Calculated properties

cluster of 3 Ni atoms on a MoTe<sub>2</sub> monolayer, unreacted adsorbed state by r2SCAN+rVV10 (remark: this method missed its lab check; an atom lies within the surface; rests on an intact structure that is metastable against reacting with the surface; the flat form isn't level) => total energy difference, heaped or upright configuration minus flat-lying configuration 0.77 eV
the gas-phase reaction Ta(NtBu)(NMe2)3 + NH3 → Ta(NtBu)(NH2)(NMe2)2 + HNMe2 by PBE0-D3(BJ) (remark: not checked against measurements) => reaction enthalpy ΔH<sub>r</sub> at T = 298 K 9.7 kJ/mol, entropy of reaction at 298 K and 1 bar 44 J/(mol K)
slab model of the monoclinic Hf<sub>0.5</sub>Zr<sub>0.5</sub>O<sub>2</sub> (001) surface (P21/c, free-standing, 6 cation layers), planes alternating Hf and Zr, 2×1 in-plane supercell, unpassivated, 2 Lu substituting Hf plus 1 O vacancy per 53 Å² surface cell, dopants in the top cation layer at the lower-vacuum-level face of the undoped film by one-shot HSE06 on r2SCAN+rVV10 orbitals and geometries (remark: not checked against measurements; the k-mesh can miss a band edge; 4f levels left out) => ionization potential, face with the higher vacuum level before doping 8.53 eV, ionisation energy at the face with the lower vacuum level before doping 7.65 eV, electron affinity of the surface that had the higher vacuum level before doping 3.27 eV, E<sub>A</sub> at the face with the lower vacuum level prior to doping 2.39 eV, computed band gap (counting any surface states) 5.26 eV
W(NtBu)2(NMe2)2 adsorbed on a free monolayer of WSe2, undissociated, 0.66 molecules/nm² by ωB97M-V//r2SCAN+rVV10 (remark: not checked against measurements) => ΔE<sub>ads</sub> (negative means binding) -1.01 eV
diamond cubic elemental silicon, defect pair of As at a substitutional site and S at a substitutional site, charge 0, spin 1/2, about Cs symmetry, nucleus: Si with 4 Si at 2.36 to 2.37 Å, 5.87 Å from the atom with the most spin, mean of 2 alike by PBEsol on HSE06 geometries (remark: the cell is far too small for this state) => Voronoi atomic spin population ρ 0.009 electrons
monoclinic (P21/c) Hf0.5Zr0.5O2 with Zn on 3.12% of the cation sites and compensating vacancies on 1.56% of the O sites, clamped to the polar phase's (111) plane at +2% biaxial strain, in its own lowest orientation, one quasi-random Zr16Hf15ZnO63 cell by r2SCAN+rVV10 => mean net Bader charge of Zn 1.37 e, mean net Bader charge of Hf 2.72 e, mean net Bader charge of Zr 2.68 e, mean net Bader charge of O -1.35 e
aq. reaction forming SnFCl(OH)<sub>2</sub> plus Sn(OH)<sub>4</sub> from HCl plus Sn(OH)<sub>3</sub>(OSnF(OH)<sub>2</sub>), pure water as a continuum only, non-dissociated solutes at 1 mol/L by DLPNO-CCSD(T)/CBS//B3LYP-D4 plus ωB97M-V/SMD solvation (remark: checked against only a few measurements) => free energy of reaction ΔG<sub>r</sub> (T = 25 °C) -53.9 kJ/mol
Ga/P co-substituted rutile TiO<sub>2</sub> (1 Ga and 1 P per 16 f.u., each replacing one Ti), lowest-energy configuration found, relaxed to zero stress, space group P1, ideal rutile axes with a ≤ b, single domain at 0 K and constant strain by r2SCAN+rVV10 with PBEsol's Born charges and ε∞ (remark: this method missed its lab check; the rutile cell can't hold a distortion that may lower it; the cell is polar, so this may be a frozen ferroelectric's response; undoped rutile TiO2 comes out much too soft) => average static dielectric constant 144, ε<sub>s</sub> along a 130, static permittivity ε<sub>b</sub> 130, static relative permittivity along the c axis 173
C (Fd-3m), O on C's site next to Sn on C's site, charge -1, spin 1/2, about C1 symmetry, nucleus: C with 3 C at 1.48 to 1.50 Å and 1 Sn at 2.52 Å, with the most spin by r2SCAN on HSE06 geometries => Voronoi atomic spin population ρ 0.615 electrons
Al<sub>3</sub>Ru<sub>2</sub> (I4/mmm), vacancy-mediated Zn diffusion, substitutional on the Ru site, paired with V_Ru by optB86b-vdW on r2SCAN geometries (remark: not checked against measurements; an upper bound; activation energies built on it missed their lab check) => migration energy in the (001) plane 3.18 eV, E<sub>m</sub> (3D), upper bound 6.18 eV, highest transition-state energy among the impurity hops, referenced to the ground-state impurity–vacancy complex 2.08 eV
Sb-site-doped InSb (F-43m) with 4.5×10²⁰ S atoms per cm³ (3.12% of that sublattice), ordered doping with neutral centers, lattice parameters constrained to undoped r2SCAN+rVV10 values, excluding spin-orbit coupling by LAK on r2SCAN geometries (remark: not checked against measurements) => ΔE of the lowest split CBM level (doped minus undoped) -0.231 eV, CB-edge spectral weight in the lowest split level 83 %, energy of the second-lowest split conduction-band-edge level in the doped crystal relative to the undoped edge 0.420 eV, fraction of conduction-band-edge spectral weight in the second lowest of the split levels 13 %
SiO<sub>2</sub>(101) (α-cristobalite, 4.9 single silanols/nm²), band of the O-H stretch of weakly hydrogen-bonded OH bonded to Si (one mode per cell) at the reacting site after the step Ga-O-H* + HfCl4 → Ga-O-HfCl3* + HCl (earlier: GaMe3 binds at O-H and loses Me as CH4, then H2O replaces the grafted group's Me with OH, releasing CH4 (twice)), 1.6 nm² supercell by DFT (PBEsol) (remark: not checked against measurements; another conformer than in r2SCAN+rVV10; the product may have lower forms) => I<sub>IR</sub> per cell (E ⊥ surface) 14 km/mol